First-principles data

r²SCAN on HSE06 geometries run on HfO2 (space group Pca21, No. 29), N at the O position, charge +2, spin 1/2, on the O site with 3 Hf at a mean 2.10 Å, about C1 symmetry, nucleus: O with 1 N at 1.39 Å and 3 Hf at 2.21 to 2.42 Å, 1.39 Å from the atom with the most spin (remark: the electron may be partly the host's own; in a test radical the isotropic part was over 25% off the all-electron value) finished: ¹⁷O isotropic hyperfine coupling constant = -23.2 MHz, anisotropic ¹⁷O hyperfine coupling constant b (A∥ = a + 2b) = -23.5 MHz